| crystal | symmetry | system | functional | remark | result |
|---|---|---|---|---|---|
| NH2/NH3-terminated AlN(0001) (3:1, one adsorbate on each top Al atom) | - | surface N atom (bonded to 2 H and Al, and to Ga of the adsorbate; accepting 2 H bonds from N, donating 2 H bonds to N; 0.1 Å above the adsorbate-free surface's top heavy atom) beside intact adsorbed GaMe3, surface concentration Γ = 1.00 nm⁻² | HSE06 ΔSCF on r2SCAN+rVV10 geometries | its lab check passed, but had no case like this; the slab has an unscreened polarization field; the slab's own field lowers the top's lines by roughly 0.55 eV against the substrate's | core-level N 1s binding energy (from the vacuum level of the adsorbate-free surface, calibrated to one measured line) 401.73 eV; core-level N 1s binding-energy shift (relative to the substrate's own line) 0.97 eV |
| CF2(ads) on W(110) | - | - | RPBE//rev-vdW-DF2 | the same calculation in rev-vdW-DF2 missed its lab check; some starts fell apart, so it may be short-lived | formation energy (against HF(g), CH4(g) and H2(g)) 2.91 eV |
| regular Si-Si bond with added O near the interface of nitrided SiO2 on Si(001) | - | located in Si, interface 1 at a distance of 1.2 Å | HSE06 | one site in one model | net spin moment (charge state 0) 0.00 μB; length of the O atom's shortest bond, to Si (charge state 0) 1.622 Å; intrinsic atomic orbital (IAO) charge of the O atom (charge state 0) -0.91 e |
| Ba-doped tetragonal (P42/nmc) Hf0.5Zr0.5O2 with Ba on 3.12% of cation sites and compensating vacancies on 1.56% of O sites | - | fully relaxed, single Zr16Hf15BaO63 SQS | PBEsol | not checked against measurements; the tetragonal cell is distorted, and is tetragonal only on average | mean optical permittivity 5.35 |
| amorphous form of In2O3 | - | O atom (bonded to 3 In; 2.89 Å from the defect) at interstitial H (charge -1; as H on metal; nearest metals In at 1.8 Å, In at 2.0 Å, In at 2.8 Å, In at 3.2 Å and In at 3.3 Å) | LAK on r2SCAN geometries | such values missed their lab check; a learned potential made the glass; usually not the lowest form at this charge | quadrupole coupling C_Q of ¹⁷O 4.86 MHz |
| gas-phase reaction GaCl2(NiPr2) → GaCl2 + NiPr2 | - | - | a collision-limit estimate on r2SCAN-D4//PBE0-D3(BJ) | not checked against measurements | log10 of an upper bound on the high-pressure rate constant in s⁻¹ (200 °C) -10.6; log10 of an upper bound on the high-pressure rate constant in s⁻¹ (300 °C) -5.2; log10 of an upper bound on the high-pressure rate constant in s⁻¹ (400 °C) -1.4 |
| the gas-phase dissociative electron attachment e⁻ + TaBr2 → TaBr⁻ + Br | - | - | PBE0-D3(BJ)//ωB97X-D3(BJ) | not checked against measurements; includes a large, rough spin-orbit shift; a ground state's spin is unsure | thermochemical threshold energy at 0 K 3.29 eV |
| amorphous In-Zn mixed oxide with a molar In-to-Zn ratio of 2:1 | - | O atom (bonded to 2 In and 1 Zn; 2.90 Å from the defect) at an O vacancy (charge 0; the missing O was bonded to 3 In and 1 Zn; nearest metals In at 1.7 Å, Zn at 1.8 Å, In at 2.2 Å, In at 3.0 Å and In at 3.3 Å) | HSE06 on r2SCAN geometries | such values missed their lab check; a learned potential made the glass; it may ionize in a larger cell | quadrupole coupling C_Q of ¹⁷O 5.35 MHz |
| monoclinic HfO2 | P21/c | C on O's site next to In on Hf's site, charge 0, at a 3-fold site of O, C1 symmetry, local vibrational mode: the only one, mainly a stretch of O-C | RPBE at r2SCAN's lattice | its lab check passed, but had no case like this | harmonic wavenumber 905 cm-1 |
| reaction TiCpCl3* + H* → TiCpCl2* + HCl* on Si-terminated C54-TiSi2(111) | - | - | RPBE//rev-vdW-DF2 | only an estimate, as no saddle converged | activation barrier from the separately adsorbed reactants 1.60 eV |
| Si(100)-(2×1), with one F on each dimer atom | - | Mo atom (bonded to 2 O and 2 Cl) of intact adsorbed MoO2Cl2, coverage 0.85 per nm² | r2SCAN ΔSCF on r2SCAN+rVV10 geometries | its lab check passed, but had no case like this; its calibration, in a metal, may not carry over; a bond of the surface opens; less sure, as electrons probably drifted into a level that the hole pulls down; less sure for a transition metal in a compound | core-level Mo 3d5/2 binding energy (from the vacuum level of the adsorbate-free surface, calibrated to one measured line) 237.28 eV |
| homogeneous gas reaction TiBr4 + CH3 → TiBr3 + CH3Br (abstraction route) | - | - | ωB97M-V//ωB97X-D3(BJ) | this method missed its lab check on activation energies | activation enthalpy at 298 K (from separated reactants, doublet path) 30.9 kJ/mol |
| reaction Rh(acac)(CO)2* → Rh(CO)2* + acac* on Al/Rh-terminated RhAl(110) | - | acac: acetylacetonate | r2SCAN+rVV10//rev-vdW-DF2 | the same calculation in rev-vdW-DF2 missed its lab check; the barrier may be too low, as DFT didn't follow the whole path | activation barrier from the adsorbed reactant 0.47 eV; energy of the transition state relative to the gas-phase reactant -2.74 eV |
| reaction Ru(EtCp)(dmpd)* + O* → Ru(CH3C(CH)CHC(CH2)CH3)(EtCp)* + OH* on Ru(0001) | - | dmpd: 2,4-dimethylpentadienyl | harmonic transition-state theory on r2SCAN+rVV10//rev-vdW-DF2 | the same calculation in rev-vdW-DF2 missed its lab check on barriers | log10 of the backward rate constant in s⁻¹ (300 °C, per site at unit coverages) -16.7 |
| dissociation of adsorbed CH3N(CH3)CHO into adsorbed CH3N(CH)CH3 and O on Cu(111) | - | - | optB88-vdW//rev-vdW-DF2 | the same calculation in rev-vdW-DF2 missed its lab check | activation barrier from the adsorbed reactant 1.75 eV; energy of the transition state relative to the gas-phase reactant 1.00 eV |
| amorphous SiO2 with one OH group per six Si atoms (Si36O75H6 model) | - | reaction Si-OH + H2 → Si-H + H2O of one molecule with one Si-OH bond, at one 1.6 Å bond picked for a low product, with the attacked Si bonded to 4 O, and the leaving O to 1 H and 1 Si at an angle of 118° to the bond, before the molecule comes | r2SCAN+rVV10 | the glass is a bond-switching model | Bader charge of the attacked Si 3.27 e; Bader charge of the leaving O -1.48 e |
| self-trapped holes (a peroxide at charge +2) in amorphous Ga-Zn oxide (Ga:Zn = 5:1) | - | on atoms within a few Å of an O site at the top of the valence band, originally bonded to Ga at 1.83 Å, Ga at 1.84 Å, Zn at 2.01 Å, Fermi level at the conduction band minimum, against the perfect film | HSE06 (relaxed in HSE06) | a learned potential made the glass; not checked against measurements, and a related check on crystals missed; one site in one model; a lower form of another sort isn't counted | formation energy (charge +1) 3.27 eV |
| substitutional H on the Se site in freestanding 1T-HfSe2 monolayer | - | - | HSE06 | a shallow level, mostly set by the cell's size; depends on the cell's size; such values missed their lab check | transition level above valence band (+1/0) 1.14 eV; transition level below conduction band (+1/0) 0.22 eV; transition level relative to the vacuum level (+1/0) -5.00 eV |
| Be-doped tetragonal (P42/nmc) ZrO2 with Be on 3.12% of cation sites and compensating vacancies on 1.56% of O sites | - | epitaxially strained to the (001) plane of the polar phase at 0% biaxial strain, in its own lowest-energy orientation, single Zr31BeO63 SQS | LDA | the same calculation in r2SCAN+rVV10 missed its lab check | mean static permittivity (at fixed strain) 43.1; static permittivity normal to the film (at fixed strain, with its fourfold axis in the film's plane) 51.9; lowest principal static permittivity (at fixed strain) 20.5; middle principal static permittivity (at fixed strain) 45.5; highest principal static permittivity (at fixed strain) 63.4 |
| the gas-phase dissociative ionization e⁻ + nPr → C2H5 + CH2⁺ + 2 e⁻ | - | parent molecule: propyl radical | B2GP-PLYP-D3(BJ)//ωB97X-D3(BJ) | not checked against measurements | thermochemical threshold energy at 0 K 14.37 eV |
| amorphous Al2O3 surface at a coverage of 7.2 OH per nm² | - | intact adsorbed TiBr4, surface concentration Γ = 0.90 nm⁻² | r2SCAN on r2SCAN+rVV10 geometries | one small patch, and a learned potential made the glass; the surface is metastable, as it has a lower form; partly dissociated, with a bond stretched by over 18%; a bond of the surface opens | shift of the vacuum level by the adsorbate (relative to the adsorbate-free surface) 1.17 eV |
| InGaZnO4 (indium gallium zinc oxide) | P2/m | Al-for-Ga substitution adjacent to a Zn vacancy defect, Ga and Zn ordered in rows, charge -1, spin 1/2, about C1 symmetry, nucleus: Al with 5 O at 1.81 to 1.99 Å, part of the defect, 3.98 Å from the atom with the most spin | r2SCAN on HSE06 geometries | this charge is never the stable one | quadrupole coupling eQVzz/h of ²⁷Al 2.01 MHz; net spin on the atom (in its Voronoi cell) 0.000 electrons |
| gaseous TiCp2Cl | - | name: chlorobis(cyclopentadienyl)titanium | ωB97M-V//ωB97X-D3(BJ) | - | Ti 3d share of the extra electron's orbital in the relaxed anion 77 %; C 2p share of the extra electron's orbital in the relaxed anion 14 %; Cl 3p share of the extra electron's orbital in the relaxed anion 5 %; root-mean-square radius of the extra electron's orbital in the relaxed anion 1.5 Å |
| O3 on an a-Si3N4 slab with 4.3 NH2 and 4.3 NH per nm² | - | coverage 0.86 per nm², reacted: split into O2 (unbound) and O (on Si), 1 O-O bond opened | r2SCAN+rVV10 | not checked against measurements; one small patch, and a learned potential made the glass; the surface is metastable, as it has a lower form; other products may be lower | reactive adsorption energy from the gas (negative if exothermic) -2.12 eV |
| V_O near the a-SiO2/a-InGaZnO4 interface | - | 2.2 Å into the amorphous InGaZnO4 from interface 2, total charge 0, reaction: the O vacancy + H2 → 2 H on its cations | HSE06 + transition-state theory with a kT/h prefactor | one path at one site in one model; the products have a lower arrangement; not checked against measurements | log10 of the zero-point-corrected reverse rate per second (at 125 °C) -2.3; log10 of the zero-point-corrected reverse rate per second (at 400 °C) 4.2 |
| the fcc Cu(111) / C40 NbSi2(0001) junction | - | listed from the bottom up, matched at 4:1 surface cells, strained by up to 2.7%, each crystal's close-packed rows turned from the last one's by 28° | r2SCAN + Landauer transport | this method missed its lab check on sharp joins of pure metals; an idealized interface; it has moments that may be an artifact | specific resistance 5.00 fΩ m²; mean electron reflection probability (incident from the lower Cu) 87.1 %; mean electron reflection probability (incident from the upper NbSi2) 57.3 %; Landauer conductance per area 0.1446 ×10¹⁵ S/m² |
| reaction Mo((CH3)3CN)2(HN(CH3)2)(N(CH3)2)(NH)* → Mo((CH3)3CN)2(N(CH3)2)(NH)* + HN(CH3)2* on Mo/N-terminated β-Mo2N(001) | - | - | harmonic transition-state theory on optB88-vdW//rev-vdW-DF2 | the same calculation in rev-vdW-DF2 missed its lab check on barriers | log10 of the forward rate constant in s⁻¹ (200 °C) 12.5; log10 of the forward rate constant in s⁻¹ (300 °C) 12.7; log10 of the forward rate constant in s⁻¹ (400 °C) 12.8 |
| NH3-promoted aqueous-phase hydrolysis of the Si-O linkage in the Si(OSiH3)(OH)2-OSiH3 cluster representing SiO2 | - | 3 added explicit waters, c(etchant) = 1 mol/L, along the associative path | r2SCAN-D4/SMD//B3LYP-D4 | this method missed its lab check; the change with temperature is unreliable | log10 of the Eyring rate per bond in s⁻¹ (80 °C, 1 mol/L of etchant) 2.5 |
| homonuclear pair of neutral titanium atoms in isolation | - | lowest electronic state found, relative to the separated-atom limit | scalar-relativistic PBE0 | not checked against measurements | interaction energy (1.8 Å apart) -1.055 eV |
| e + SbCl3(OH2) → Cl + SbCl2(OH2)+ + 2e (dissociative ionization, gas phase) | - | - | CCSD(T)//ωB97X-D3(BJ) | not checked against measurements | thermochemical threshold energy at 0 K 10.53 eV |
| α-cristobalite SiO2(101) with 4.9 single silanols per nm² | - | loss peak (mostly the O-H stretch of OH bonded to Hf; the lower in wavenumber of 2 such) in the infrared difference spectrum (after less before, reacting groups only, field normal to the surface, 20 cm-1 line width) of the step Hf-O-H* + HfCl4 → Hf-O-HfCl3* + HCl (earlier: HfCl4 binds at O-H and loses Cl as HCl, then H2O replaces the grafted group's Cl with OH, releasing HCl (three times)), 1.6 nm² cell | r2SCAN+rVV10 | such values missed their lab check in r2SCAN+rVV10; the product may have lower forms | harmonic wavenumber 3806 cm-1 |
| 5-fold site of α-AlF3(01-12) | - | ligand transfer F* + BCl3 → Cl* + BFCl2, which hands Cl to a top Al atom (originally bonded to 5 F), 1.92 nm² slab cell | RPBE//r2SCAN+rVV10 | not checked against measurements | adsorption energy before reaction (negative if bound) 0.17 eV; reaction energy (from the separated reactants to the adsorbed products, before desorption) 0.63 eV |